First-principles data

With ωB97M-V//r2SCAN+rVV10, we obtain for S adatom on clean α-Al2O3(0001) (coverage of 0.73 × 10¹⁴ cm⁻²) (remark: not checked against measurements) an adsorption energy (negative if bound) of -1.89 eV.

With PBE0-D3(BJ)//ωB97X-D3(BJ), we obtain for the reactant-complex minimum on the gas-phase potential energy surface for CH3CH2SH + Si(OH)(OSiH3)3 → H2O + Si(OSiH3)3(SCH2CH3) (singlet; second reactant: a molecular model of a lone silanol; surface modeled: silica) (remark: not checked against measurements) an enthalpy at 298 K relative to the separated reactants of -31.2 kJ/mol.

Calculations on an As dopant on an O site in monoclinic HfO2 (space group P2_1/c) (3-coordinate O site, mean O–Hf bond length 2.08 Å, spin-only moments 0 μB (charge +3) and 1 μB (charge +2), charge +3 in a higher-lying local minimum) with r²SCAN (remark: it has rearranged away from the named sites; one charge is never the lowest (negative U); the host also self-traps holes; such barriers missed their lab check, and real ones can be far lower) yield a classical capture barrier from the configuration-coordinate curves (hole capture at charge +2) of 0.15 eV and a Marcus capture barrier (hole capture at charge +2) of 0.01 eV.

With r2SCAN on HSE06 geometries, we obtain for an O vacancy next to a Sn dopant on a Si site in alpha-quartz SiO2 (charge -1, spin 1/2, about C1 symmetry, nucleus: Sn with 3 O at 2.02 to 2.04 Å, part of the defect and with the most spin) a net spin on the atom (in its Voronoi cell) of 0.339 electrons.

With r2SCAN+rVV10, we obtain for monoclinic (P21/c) ZrO2 with La on 12.5% of cation sites and F on 6.25% of anion sites (fully relaxed Zr28La4O60F4 supercell, one special quasi-random structure) a monoclinic angle of 98.6 degrees and a volume per cation site of 36.77 Å³.

With rev-vdW-DF2, we obtain for C2H6 adsorbed on Ru(0001) precovered with 11.8 O per nm² (1.02 nm² cell) a C-H bond length within the adsorbate of 1.10 Å and a C-C bond length within the adsorbate of 1.52 Å.

With HSE06 ΔSCF on r2SCAN geometries, we obtain for an O atom (neighbours Ga at 1.84 Å (which has 4 O), Zn at 1.88 Å (3 O), In at 2.15 Å (5 O); 2.98 Å from the defect) at an O vacancy (charge +2; the missing O was bonded to 1 In, 1 Ga and 1 Zn; nearest metals In at 2.2 Å, Zn at 2.2 Å, Ga at 2.8 Å, Zn at 3.1 Å and In at 3.5 Å) in amorphous InGaZnO4 of low density (5.24 g/cm³) (remark: not checked against measurements; a learned potential made the glass; includes a lasting rearrangement of the glass; without the cell's charged background, about 0.2 eV higher per unit of positive charge) a core-level O 1s binding-energy shift (relative to its element's mean in the defect-free film) of 0.48 eV.

Calculations on Al(CH3)I2* dissociation into AlI2* and CH3* on Mo(111) with RPBE//rev-vdW-DF2 yield an activation barrier from the adsorbed reactant of 0.60 eV and an energy of the transition state relative to the gas-phase reactant of -2.19 eV.

Calculations on a surface Si atom (bonded to 4 Ni and Si, and to Cr of the adsorbate; 0.2 Å above the adsorbate-free surface's top heavy atom) beside reacted Cr(CO)6 (split into C5CrO5 (on Ni and Si) and CO (on Ni)) on pristine NiSi(010) in the Pnma setting with b as the smallest lattice parameter (coverage 0.89 × 10¹⁴ cm⁻²) with r2SCAN+rVV10 (remark: the thin slab distorts; the surface is metastable, as it has a lower form; other products may be lower) yield a shortest bond length Si-Ni of 2.32 Å, a longest bond length Si-Ni of 2.49 Å, a bond length Si-Si of 2.47 Å and a bond length Si-Cr (to the adsorbate) of 2.63 Å.

With r2SCAN+rVV10, we obtain for the reaction Si-O + NH3 → Si-NH2 + H-O of one molecule with one Si-O bond in amorphous SiO2 with one OH group to six Si (modelled as Si36O75H6) (at one 1.64 Å bond picked for a low transition state, with the attacked Si bonded to 4 O, and the leaving O to 2 Si at an angle of 120° to the bond, at the transition state) (remark: the glass is a bond-switching model) an imaginary wavenumber with the rest of the glass held still of 97 cm-1, a distance from the attacked Si to the leaving O of 2.53 Å, a distance from the attacked Si to the molecule's N of 1.79 Å, a distance from the molecule's N to the transferred H of 1.10 Å and a distance from the leaving O to the transferred H of 1.47 Å.

With r2SCAN+rVV10, we obtain for defective monoclinic HfO2 (P21/c) containing non-charge-compensated O vacancies, 3.12% of O sites (clamping: polar-phase (001) plane at +2% biaxial strain, orientation: lowest in energy for this phase, cell: Hf32O62) (remark: not checked against measurements) a shortest edge of the pseudocubic cell of 5.107 Å, a middle edge of the pseudocubic cell of 5.115 Å and a longest edge of the pseudocubic cell of 5.335 Å.

Calculations on an In atom (bonded to 5 O at 2.02 to 2.23 Å) in amorphous In-Ga-Zn oxide (In:Ga:Zn = 2:1:1) (defect-free, quenched sample 6) with r²SCAN (remark: such values missed their lab check, which had only other elements; a learned potential made the glass) yield a quadrupole coupling C_Q of ¹¹⁵In of 272 MHz and a field-gradient asymmetry η of 0.65.

Calculations on Rh (space group Fm-3m) (in shear on (110) along [001], other stresses relaxed) with r²SCAN (remark: run without spin, though a magnetic state lies lower at the highest stress; past the first instability in r2SCAN) yield a true shear stress (at 14% shear strain) of 24.1 GPa, a true shear stress (at 17.5% shear strain) of 27.8 GPa, a true shear stress (at 21% shear strain) of 30.5 GPa, a true shear stress (at 24.5% shear strain) of 32.3 GPa, a true shear stress (at 28% shear strain) of 32.9 GPa and a true shear stress (at 29.8% shear strain) of 32.8 GPa.

Calculations on gaseous WO2Br2 (name: dibromodioxotungsten) with binary-encounter-Bethe (BEB) theory on Hartree-Fock orbitals with an ωB97M-V threshold (remark: not checked against measurements; Hartree-Fock's electronic state may differ from DFT's) yield a total electron-impact ionization cross section at 12 eV of 0.0612 Å², a total electron-impact ionization cross section at 15 eV of 1.10 Å², a total electron-impact ionization cross section at 20 eV of 4.08 Å², a total electron-impact ionization cross section at 30 eV of 8.28 Å², a total electron-impact ionization cross section at 50 eV of 11.8 Å² and a total electron-impact ionization cross section at 70 eV of 12.7 Å².

With r2SCAN+rVV10, we obtain for Hf0.5Zr0.5O2 (tetragonal, P42/nmc, (100) orientation) between the Ti-terminated (111) faces of two TiN electrodes shorted together (8 cation planes thick, ordered alloy, clamped to the polar phase's lattice, pseudocubic indices, fourfold axis in the plane along the polar phase's long axis, rock-salt TiN strained to fit the film, abrupt single-domain model, planes counted from an interface, mean of both sides) (remark: not checked against measurements) a density of states at the Fermi level in cation plane 1 of 0.325 per eV per cation, a density of states at the Fermi level in cation plane 2 of 0.0335 per eV per cation, a density of states at the Fermi level in cation plane 3 of 0.0033 per eV per cation and a density of states at the Fermi level in cation plane 4 of 0.000385 per eV per cation.

Calculations on a substitutional N impurity next to a substitutional Al impurity in Si-I (charge -1, spin 1/2, about Cs symmetry, nucleus: Si with 4 Si at 2.35 to 2.36 Å, 3.77 Å from the atom with the most spin) with PBEsol on HSE06 geometries yield a net spin on the atom (in its Voronoi cell) of 0.031 electrons.